Simulation summary

Ga-Zn-O in the amorphous phase (Ga:Zn at. ratio 1:1), O atom (bonded to 1 Ga and 3 Zn; to 1 Ga and 2 Zn without the defect; 3.83 Å from the defect) at an O vacancy holding one H (charge +1; as H on metal; the missing O was bonded to 2 Ga and 1 Zn; nearest metals Ga at 1.8 Å, Ga at 2.7 Å, Zn at 3.0 Å, Zn at 3.5 Å and Ga at 3.6 Å) | LAK on r2SCAN geometries (remark: such values missed their lab check; a learned potential made the glass) | ¹⁷O NMR quadrupolar coupling parameter C_Q: 2.98 MHz
a-In–Ga–Zn–O with cation ratio In:Ga:Zn = 1:4:1, O atom (bonded to 2 In and 2 Ga at 1.87 to 2.33 Å), undefected host, quenched structure no. 5 | HSE06 on r2SCAN geometries (remark: such values missed their lab check; a learned potential made the glass) | ¹⁷O NMR quadrupolar coupling parameter C_Q: -2.82 MHz
In-Ga-O in the amorphous phase (In:Ga at. ratio 3:1), O atom (bonded to 3 In; 3.89 Å from the defect) at interstitial H (charge -1; as H on metal; nearest metals In at 1.8 Å, In at 1.9 Å, In at 2.9 Å, In at 3.2 Å and In at 3.3 Å) | HSE06 on r2SCAN geometries (remark: such values missed their lab check; a learned potential made the glass; usually not the lowest form at this charge) | ¹⁷O NMR quadrupolar coupling parameter C_Q: 5.19 MHz
Ga-Zn-O in the amorphous phase (Ga:Zn at. ratio 2:1), O atom (bonded to 3 Ga at 1.84 to 1.93 Å), undefected host, quenched structure no. 6 | r²SCAN (remark: such values missed their lab check; a learned potential made the glass) | ¹⁷O NMR quadrupolar coupling parameter C_Q: 5.56 MHz | η_Q: 0.39
amorphous Ga-Zn oxide (Ga:Zn = 5:1), O atom (bonded to 2 Ga and 1 Zn at 1.82 to 2.00 Å), defect-free, quenched sample 6 | HSE06 on r2SCAN geometries (remark: such values missed their lab check; a learned potential made the glass) | ¹⁷O NMR quadrupolar coupling parameter C_Q: 5.99 MHz
amorphous In-Ga-Zn oxide (In:Ga:Zn = 2:3:1), O atom (bonded to 1 In and 2 Ga; 3.77 Å from the defect) at interstitial H (charge -1; as a hydroxyl; nearest metals Ga at 2.3 Å, Ga at 2.4 Å, In at 2.7 Å, In at 2.8 Å and In at 3.0 Å) | HSE06 on r2SCAN geometries (remark: such values missed their lab check; a learned potential made the glass; metals trap two of the electrons, and in HSE06 such forms are almost never as stable as charge +1; includes a lasting rearrangement of the glass) | ¹⁷O NMR quadrupolar coupling parameter C_Q: 4.42 MHz
In-Zn-O in the amorphous phase (In:Zn at. ratio 1:2), O atom (bonded to 2 In and 2 Zn; 2.71 Å from the defect) at an O vacancy holding one H (charge -1; as H on metal; the missing O was bonded to 5 Zn; nearest metals Zn at 1.8 Å, Zn at 1.9 Å, Zn at 2.1 Å, Zn at 2.2 Å and Zn at 2.3 Å) | r²SCAN (remark: such values missed their lab check; a learned potential made the glass; it may ionize in a larger cell; metals trap two of the electrons, and in HSE06 such forms are almost never as stable as charge +1) | ¹⁷O NMR quadrupolar coupling parameter C_Q: 3.46 MHz | η_Q: 0.40
a-In–Ga–Zn–O with cation ratio In:Ga:Zn = 2:1:3, O atom (bonded to 2 In and 2 Zn; 2.97 Å from the defect) at an O vacancy (charge 0; the missing O was bonded to 1 In, 1 Ga and 1 Zn; nearest metals Ga at 1.7 Å, Zn at 1.7 Å, In at 2.2 Å, In at 3.0 Å and Zn at 3.3 Å) | r²SCAN (remark: such values missed their lab check; a learned potential made the glass) | ¹⁷O NMR quadrupolar coupling parameter C_Q: 2.93 MHz | η_Q: 0.15
In-Ga-O in the amorphous phase (In:Ga at. ratio 1:5), O atom (neighbours Ga at 1.83 Å (which has 4 O), Ga at 1.88 Å (4 O), Ga at 1.92 Å (4 O); 2.42 Å from the defect) at an O vacancy (charge +2; the missing O was bonded to 3 Ga; nearest metals Ga at 2.2 Å, Ga at 2.6 Å, Ga at 2.9 Å, Ga at 3.1 Å and Ga at 3.1 Å) | HSE06 on r2SCAN geometries (remark: such values missed their lab check; a learned potential made the glass) | ¹⁷O NMR quadrupolar coupling parameter C_Q: 6.53 MHz | η_Q: 0.43
Ga-Zn-O in the amorphous phase (Ga:Zn at. ratio 1:2), O atom (bonded to 1 Ga and 3 Zn; 3.38 Å from the defect) at an O vacancy (charge 0; the missing O was bonded to 1 Ga and 3 Zn; nearest metals Zn at 1.6 Å, Zn at 1.7 Å, Ga at 1.8 Å, Zn at 2.3 Å and Zn at 3.5 Å) | LAK on r2SCAN geometries (remark: such values missed their lab check; a learned potential made the glass) | ¹⁷O NMR quadrupolar coupling parameter C_Q: -3.46 MHz
a-In–Ga–Zn–O with cation ratio In:Ga:Zn = 1:3:2, O atom (bonded to 2 Ga and 1 Zn; 3.46 Å from the defect) at an O vacancy with one H 3.8 Å away (charge -1; as H on metal; the missing O was bonded to 3 Ga; the metals nearest to the vacant site are Ga at 1.4 Å, In at 2.1 Å, Zn at 2.4 Å, Ga at 3.3 Å and Ga at 3.4 Å) | HSE06 on r2SCAN geometries (remark: such values missed their lab check; a learned potential made the glass; metals trap two of the electrons, and in HSE06 such forms are almost never as stable as charge +1) | ¹⁷O NMR quadrupolar coupling parameter C_Q: 5.83 MHz
amorphous Ga-Zn oxide (Ga:Zn = 1:5), O atom (bonded to 2 Ga and 1 Zn; 2.95 Å from the defect) at an O vacancy holding one H (charge +1; as H on metal; the missing O was bonded to 2 Ga and 1 Zn; nearest metals Ga at 1.7 Å, Zn at 2.0 Å, Ga at 2.9 Å, Zn at 3.1 Å and Ga at 3.4 Å) | LAK on r2SCAN geometries (remark: such values missed their lab check; a learned potential made the glass) | ¹⁷O NMR quadrupolar coupling parameter C_Q: 4.66 MHz
In-Zn-O in the amorphous phase (In:Zn at. ratio 5:1), O atom (bonded to 3 In and 1 Zn; 3.33 Å from the defect) at an O vacancy (charge +2; the missing O was bonded to 4 In; nearest metals In at 2.0 Å, In at 2.5 Å, In at 2.9 Å, In at 3.0 Å and Zn at 3.2 Å) | HSE06 on r2SCAN geometries (remark: such values missed their lab check; a learned potential made the glass; includes a lasting rearrangement of the glass; the sign means little, as η is near 1) | ¹⁷O NMR quadrupolar coupling parameter C_Q: -1.71 MHz
a-In–Ga–Zn–O with cation ratio In:Ga:Zn = 1:3:6, O atom (bonded to 4 Zn; 3.52 Å from the defect) at an O vacancy holding one H (charge -1; as H on metal; the missing O was bonded to 3 In and 1 Zn; nearest metals In at 2.1 Å, Zn at 2.3 Å, In at 2.4 Å, In at 2.4 Å and In at 3.1 Å) | r²SCAN (remark: such values missed their lab check; a learned potential made the glass; it may ionize in a larger cell; metals trap two of the electrons, and in HSE06 such forms are almost never as stable as charge +1; the sign means little, as η is near 1) | ¹⁷O NMR quadrupolar coupling parameter C_Q: -2.02 MHz | η_Q: 0.98
InGaZnO4 quenched into the amorphous state at 3 K ps⁻¹, O atom (neighbours Ga at 1.87 Å (which has 3 O), Ga at 1.89 Å (4 O), Zn at 2.05 Å (4 O); 2.21 Å from the defect) at an O vacancy holding one H (charge -1; as H on metal; the missing O was bonded to 1 In, 1 Ga and 1 Zn; nearest metals Zn at 1.7 Å, In at 2.0 Å, Ga at 2.6 Å, Ga at 3.4 Å and Ga at 3.6 Å) | r²SCAN (remark: such values missed their lab check; a learned potential made the glass; metals trap two of the electrons, and in HSE06 such forms are almost never as stable as charge +1) | ¹⁷O NMR quadrupolar coupling parameter C_Q: 5.36 MHz | η_Q: 0.38
amorphous In-Ga-Zn oxide (In:Ga:Zn = 4:1:1), O atom (bonded to 4 In; 3.36 Å from the defect) at an O vacancy with one H 2.6 Å away (charge -1; as H on metal; the missing O was bonded to 3 In and 1 Zn; the metals nearest to the vacant site are Ga at 1.7 Å, In at 1.7 Å, In at 2.5 Å, In at 2.9 Å and Zn at 3.2 Å) | r²SCAN (remark: such values missed their lab check; a learned potential made the glass; metals trap two of the electrons, and in HSE06 such forms are almost never as stable as charge +1) | ¹⁷O NMR quadrupolar coupling parameter C_Q: -2.12 MHz | η_Q: 0.28
In-Zn-O in the amorphous phase (In:Zn at. ratio 2:1), O atom (bonded to 3 In and 1 Zn at 2.00 to 2.28 Å), undefected host, quenched structure no. 6 | HSE06 on r2SCAN geometries (remark: such values missed their lab check; a learned potential made the glass) | ¹⁷O NMR quadrupolar coupling parameter C_Q: 2.37 MHz
In-Zn-O in the amorphous phase (In:Zn at. ratio 1:1), O atom (bonded to 2 In and 2 Zn at 1.95 to 2.21 Å), undefected host, quenched structure no. 7 | HSE06 on r2SCAN geometries (remark: such values missed their lab check; a learned potential made the glass) | ¹⁷O NMR quadrupolar coupling parameter C_Q: 3.24 MHz
a-In–Ga–Zn–O with cation ratio In:Ga:Zn = 3:2:1, O atom (bonded to 2 In, 1 Ga and 1 Zn; 3.95 Å from the defect) at an O vacancy holding one H (charge -1; as H on metal; the missing O was bonded to 2 In and 1 Ga; nearest metals In at 1.9 Å, In at 2.1 Å, Ga at 2.4 Å, Ga at 3.3 Å and Ga at 3.4 Å) | HSE06 on r2SCAN geometries (remark: such values missed their lab check; a learned potential made the glass; it may ionize in a larger cell; metals trap two of the electrons, and in HSE06 such forms are almost never as stable as charge +1) | ¹⁷O NMR quadrupolar coupling parameter C_Q: -2.86 MHz
a-In–Ga–Zn–O with cation ratio In:Ga:Zn = 2:1:2, O atom (bonded to 1 In and 2 Ga; 2.79 Å from the defect) at interstitial H (charge -1; as a hydroxyl; nearest metals Ga at 2.3 Å, Ga at 2.5 Å, Ga at 2.6 Å, Zn at 2.6 Å and In at 2.6 Å) | HSE06 on r2SCAN geometries (remark: such values missed their lab check; a learned potential made the glass; metals trap two of the electrons, and in HSE06 such forms are almost never as stable as charge +1; includes a lasting rearrangement of the glass) | ¹⁷O NMR quadrupolar coupling parameter C_Q: 5.83 MHz
In-Ga-O in the amorphous phase (In:Ga at. ratio 1:1), O atom (bonded to 2 In and 1 Ga; 3.24 Å from the defect) (the higher in coupling of 2 such) at an O vacancy (charge +2; the missing O was bonded to 1 In and 2 Ga; nearest metals In at 2.4 Å, Ga at 2.9 Å, In at 3.3 Å, Ga at 3.4 Å and Ga at 3.5 Å) | r²SCAN (remark: such values missed their lab check; a learned potential made the glass; includes a lasting rearrangement of the glass) | ¹⁷O NMR quadrupolar coupling parameter C_Q: 5.86 MHz | η_Q: 0.39
In-Zn-O in the amorphous phase (In:Zn at. ratio 1:5), O atom (bonded to 4 Zn; 3.04 Å from the defect) at an O vacancy (charge 0; the missing O was bonded to 2 In and 2 Zn; nearest metals Zn at 1.7 Å, In at 1.9 Å, In at 2.3 Å, Zn at 2.3 Å and Zn at 2.9 Å) | LAK on r2SCAN geometries (remark: such values missed their lab check; a learned potential made the glass; it may ionize in a larger cell) | ¹⁷O NMR quadrupolar coupling parameter C_Q: 4.91 MHz
amorphous Ga2O3, O atom (bonded to 3 Ga at 1.81 to 1.97 Å) (the lower in coupling of 2 such), undefected host, quenched structure no. 7 | HSE06 on r2SCAN geometries (remark: such values missed their lab check; a learned potential made the glass) | ¹⁷O NMR quadrupolar coupling parameter C_Q: 4.64 MHz
amorphous In-Ga oxide (In:Ga = 1:2), O atom (bonded to 1 In and 2 Ga; 3.48 Å from the defect) (the higher in coupling of 2 such) at an O vacancy (charge 0; the missing O was bonded to 3 Ga; nearest metals Ga at 1.6 Å, Ga at 2.0 Å, Ga at 2.1 Å, In at 3.3 Å and Ga at 3.4 Å) | LAK on r2SCAN geometries (remark: such values missed their lab check; a learned potential made the glass; includes a lasting rearrangement of the glass) | ¹⁷O NMR quadrupolar coupling parameter C_Q: 3.90 MHz
amorphous In-Ga-Zn oxide (In:Ga:Zn = 1:1:4), O atom (bonded to 1 In and 3 Zn; 3.51 Å from the defect) at an O vacancy (charge +2; the missing O was bonded to 4 Zn; nearest metals Zn at 1.9 Å, Zn at 2.0 Å, Zn at 2.2 Å, Zn at 2.5 Å and Zn at 3.4 Å) | r²SCAN (remark: such values missed their lab check; a learned potential made the glass; includes a lasting rearrangement of the glass) | ¹⁷O NMR quadrupolar coupling parameter C_Q: 2.18 MHz | η_Q: 0.61
In-Ga-O in the amorphous phase (In:Ga at. ratio 2:1), O atom (bonded to 1 In and 2 Ga; 2.99 Å from the defect) at an O vacancy (charge +2; the missing O was bonded to 2 In and 2 Ga; nearest metals In at 2.1 Å, Ga at 2.2 Å, In at 2.2 Å, Ga at 2.5 Å and Ga at 3.7 Å) | HSE06 on r2SCAN geometries (remark: such values missed their lab check; a learned potential made the glass) | ¹⁷O NMR quadrupolar coupling parameter C_Q: 4.05 MHz
amorphous In-Ga-Zn oxide (In:Ga:Zn = 5:1:3), O atom (bonded to 4 In; 2.88 Å from the defect) at an O vacancy holding one H (charge +1; as H on metal; the missing O was bonded to 4 In; nearest metals In at 2.0 Å, In at 2.0 Å, In at 2.3 Å, In at 3.6 Å and In at 3.6 Å) | LAK on r2SCAN geometries (remark: such values missed their lab check; a learned potential made the glass) | ¹⁷O NMR quadrupolar coupling parameter C_Q: 3.29 MHz
a-In–Ga–Zn–O with cation ratio In:Ga:Zn = 1:2:1, O atom (bonded to 2 Ga and 2 Zn at 1.89 to 2.04 Å), undefected host, quenched structure no. 5 | HSE06 on r2SCAN geometries (remark: such values missed their lab check; a learned potential made the glass) | ¹⁷O NMR quadrupolar coupling parameter C_Q: -1.97 MHz
amorphous In-Ga-Zn oxide (In:Ga:Zn = 1:1:2), O atom (bonded to 1 In and 2 Zn; 3.21 Å from the defect) at interstitial H (charge +1; as a hydroxyl; nearest metals Ga at 2.5 Å, Zn at 2.6 Å, Ga at 2.7 Å, In at 2.7 Å and In at 2.8 Å) | LAK on r2SCAN geometries (remark: such values missed their lab check; a learned potential made the glass; includes a lasting rearrangement of the glass) | ¹⁷O NMR quadrupolar coupling parameter C_Q: 1.07 MHz
a-In–Ga–Zn–O with cation ratio In:Ga:Zn = 2:1:1, O atom (bonded to 1 In, 1 Ga and 1 Zn; 3.97 Å from the defect) at interstitial H (charge +1; as a hydroxyl; nearest metals Zn at 2.5 Å, In at 2.5 Å, Ga at 2.7 Å, In at 2.7 Å and In at 2.9 Å) | HSE06 on r2SCAN geometries (remark: such values missed their lab check; a learned potential made the glass; includes a lasting rearrangement of the glass) | ¹⁷O NMR quadrupolar coupling parameter C_Q: 3.10 MHz
a-In–Ga–Zn–O with cation ratio In:Ga:Zn = 10:1:1, O atom (bonded to 2 In and 1 Ga; to 3 In and 1 Ga without the defect; 2.56 Å from the defect) at an O vacancy holding one H (charge +1; as H on metal; the missing O was bonded to 4 In; nearest metals In at 2.0 Å, In at 2.5 Å, In at 2.6 Å, In at 3.4 Å and In at 4.2 Å) | HSE06 on r2SCAN geometries (remark: such values missed their lab check; a learned potential made the glass) | ¹⁷O NMR quadrupolar coupling parameter C_Q: 3.17 MHz
amorphous In2O3, O atom (bonded to 4 In; 2.48 Å from the defect) at an O vacancy (charge +2; the missing O was bonded to 4 In; nearest metals In at 2.1 Å, In at 2.1 Å, In at 2.6 Å, In at 3.0 Å and In at 3.5 Å) | r²SCAN (remark: such values missed their lab check; a learned potential made the glass) | ¹⁷O NMR quadrupolar coupling parameter C_Q: 3.86 MHz | η_Q: 0.22